DFT results

- Si(100) (2×1) reconstructed surface with every dimer atom capped by one H, reaction Si-H* + Hf(NEtMe)4 → Si-NEtMe* + HfH(NEtMe)3 (Hf(NEtMe)4 = tetrakis(ethylmethylamido)hafnium), simulation cell cross-section 1.18 nm²: HSE06-D3(BJ)//r2SCAN+rVV10 (remark: r2SCAN+rVV10 missed its lab check on barriers; a higher saddle may lie on the way; an unconfirmed saddle; crowded by its periodic images) activation barrier (from the adsorbed state) 1.01 eV, transition-state energy (relative to the separated reactants) 0.05 eV
- dried amorphous SiO2, with strained, exposed Si and 1.4 free OH per nm², reaction B2H6 → B2H5* + H* (in which further bonds part too, opening one of the surface's Si-O bonds), 1.45 nm² cell: HSE06-D3(BJ)//r2SCAN+rVV10 (remark: r2SCAN+rVV10 missed its lab check on barriers; one patch of a glass that a learned potential made; the slab has a lower form) activation barrier (from the adsorbed state) 0.60 eV, transition-state energy (relative to the separated reactants) 0.15 eV